Simulation summary

β-Si3N4, Si_{N}–H_{i}, 3-coordinate N site, mean N–Si bond length 1.74 Å, spin-only moments 1 μB (charge +1) and 0 μB (charge 0); DD-r2SCAN (remark: one charge is never the lowest (negative U)); mass-weighted lattice relaxation ΔQ between the +1 and 0 charge states 2.66 amu^½ Å; maximum displacement of any atom between the q = +1 and q = 0 geometries 0.37 Å
diamond cubic Si (space group Fd-3m), Al on Si's site next to Pt on Si's site, net spin 1 μB at charge 0 and 0 μB at charge -1; DD-r2SCAN (remark: the spin is unsure); mass-weighted lattice relaxation ΔQ between the 0 and -1 charge states 2.49 amu^½ Å; maximum displacement of any atom between the q = 0 and q = -1 geometries 0.13 Å